r²SCAN run on monoclinic Ag3BiTe4 (C2/m, monoclinic), substitutional antimony on the tellurium site (next to 4 Ag and 2 Bi), on 1 of 12 sublattice sites finished: substitution energy = 0.63 eV
HSE06 run on beta-MgMoO4 (C2/m, monoclinic), substitutional cadmium on the molybdenum site (site 1 of 2), on 1 of 4 sublattice sites (remark: doubtful: it includes the strain energy of another functional's geometry) finished: substitution energy = 11.38 eV
r²SCAN run on tetragonal Ti2Ag (I4/mmm, tetragonal), substitutional calcium on the titanium site, on 1 of 18 sublattice sites finished: substitution energy = 1.64 eV
HSE06 run on orthorhombic Ge2Si5C (Amm2, orthorhombic), substitutional boron on the carbon site, on 1 of 4 sublattice sites finished: substitution energy = -1.30 eV
TM run on rhombohedral Sc2Rh3Sn2 (R3m, rhombohedral), substitutional bismuth on the tin site (11-fold site), on 1 of 8 sublattice sites (remark: doubtful: it includes the strain energy of another functional's geometry) finished: substitution energy = 0.40 eV
LDA run on monoclinic Cu2CdGeSe2Te2 (C2, monoclinic), substitutional gallium on the germanium site, on 1 of 4 sublattice sites (remark: doubtful: it includes the strain energy of another functional's geometry) finished: substitution energy = -0.74 eV
PET-OMAD-S (machine-learned potential) run on orthorhombic MgAl2 (Fddd, orthorhombic), substitutional zinc on the aluminum site (next to 8 Al and 4 Mg), on 1 of 16 sublattice sites finished: substitution energy = -0.02 eV
r²SCAN run on trigonal LaPt4Ni (P-31m, trigonal), substitutional gallium on the platinum site (6-fold site), on 1 of 24 sublattice sites finished: substitution energy = -0.39 eV
r2SCAN+rVV10 run on SiSe2 (P21/c), Be substituting for Si (site 2 of 2), 1 in 8 finished: substitution energy = 1.05 eV
LDA run on tetragonal Ta4Nb3V (P4/mmm, tetragonal), substitutional lead on the niobium site (14-fold site), on 1 of 12 sublattice sites (remark: doubtful: it includes the strain energy of another functional's geometry) finished: substitution energy = 0.68 eV
PBEsol run on tetragonal Y2RuAgC (P4/mmm, tetragonal), substitutional copper on the silver site, on 1 of 6 sublattice sites finished: substitution energy = 0.49 eV
MACE-MPA-0 (machine-learned potential) run on Cd5HgS3Se3 (Cm), Zn substituting for Cd (site 1 of 5), 1 in 15 finished: substitution energy = -0.22 eV
PBEsol run on cubic V4PS8 (F-43m, cubic), substitutional indium on the vanadium site, on 1 of 8 sublattice sites finished: substitution energy = 1.90 eV
r2SCAN+SOC run on tetragonal Sc4RuAg (P4/mmm, tetragonal), substitutional osmium on the ruthenium site, on 1 of 4 sublattice sites finished: substitution energy = 0.24 eV
MS2 run on tetragonal HfTi3C2N2 (P4/mmm, tetragonal), substitutional tin on the titanium site (next to 4 C and 2 N), on 1 of 12 sublattice sites (remark: doubtful: it includes the strain energy of another functional's geometry) finished: substitution energy = 5.87 eV
HSE06 run on trigonal GaAlP2 (P3m1, trigonal), substitutional indium on the aluminum site (site 3 of 4), on 1 of 16 sublattice sites (remark: doubtful: it includes the strain energy of another functional's geometry) finished: substitution energy = 0.98 eV
r²SCAN run on monoclinic TlSbP2S6 (P2_1, monoclinic), substitutional selenium on the sulfur site (site 4 of 6), on 1 of 24 sublattice sites finished: substitution energy = 0.29 eV
PBEsol run on tetragonal IrCo3Ag3Cu (P-4m2, tetragonal), substitutional rhodium on the iridium site, on 1 of 4 sublattice sites finished: substitution energy = -0.52 eV
optPBE-vdW run on monoclinic Ag5CuAl4 (Pm, monoclinic), substitutional magnesium on the silver site (site 4 of 5), on 1 of 20 sublattice sites (remark: doubtful: it includes the strain energy of another functional's geometry) finished: substitution energy = -0.12 eV
rVV10 run on SrBi2O4 (C2/m), Se substituting for O (site 2 of 4), 1 in 16 finished: substitution energy = 2.36 eV
r²SCAN run on Heusler MnCo2Si (Fm-3m, cubic), substitutional calcium on the cobalt site, on 1 of 16 sublattice sites finished: substitution energy = 4.55 eV
r²SCAN run on B13C2 (R-3m), N substituting for B (next to 5 B and 1 C), 1 in 52 finished: substitution energy = 0.29 eV
r²SCAN run on tetragonal In5GaP4As2 (P-4m2, tetragonal), substitutional germanium on the indium site (next to 2 As and 2 P), on 1 of 10 sublattice sites finished: substitution energy = 1.50 eV
MACE-MPA-0 (machine-learned potential) run on Sc2Zr3N4 (P-3m1), In substituting for Sc, 1 in 8 finished: substitution energy = 5.33 eV
TPSS run on GeC (P3m1), B substituting for C (site 4 of 5), 1 in 15 (remark: doubtful: it includes the strain energy of another functional's geometry) finished: substitution energy = 0.75 eV
PBEsol run on Na4MgSi2Se6 (C2), Sb substituting for Si, 1 in 4 (remark: doubtful) finished: substitution energy = 1.98 eV
optB88-vdW run on hexagonal V4GaSiN2 (P-6m2, hexagonal), substitutional indium on the vanadium site (site 1 of 2), on 1 of 16 sublattice sites (remark: doubtful: it includes the strain energy of another functional's geometry) finished: substitution energy = 4.43 eV
PET-OMat-S (machine-learned potential) run on monoclinic TiAl7 (P2/m, monoclinic), substitutional zirconium on the titanium site, on 1 of 4 sublattice sites finished: substitution energy = -0.05 eV
r²SCAN run on tetragonal MgPd2Cu (I4/mmm, tetragonal), substitutional platinum on the palladium site (site 1 of 2), on 1 of 16 sublattice sites finished: substitution energy = -0.22 eV
N12 run on Sr2Pd3AuGa4 (P-4m2), Cd substituting for Ga (site 1 of 3), 1 in 16 (remark: doubtful: it includes the strain energy of another functional's geometry) finished: substitution energy = 0.60 eV
HSE06 run on rhombohedral Y2VIr3 (R-3m, rhombohedral), substitutional molybdenum on the vanadium site, on 1 of 4 sublattice sites finished: substitution energy = 0.84 eV
PBEsol run on cubic CuBC4N4 (P-43m, cubic), substitutional zinc on the nitrogen site, on 1 of 16 sublattice sites finished: substitution energy = 5.56 eV